Simulation summary

Task: estimate the r2SCAN result for Ag3Cu2Au3S4 in R-3m, #166.
Answer: first-step O2 uptake by mass 10.9 %

Q: What does r2SCAN give for RbSn2Cl5 in I4/mcm, #140?
A: The theoretical density is 3.51 g/cm^3, the signed distance to the hull of all other phases (positive above) is -11 meV per atom and the E_coh per atom is 3.18 eV/atom.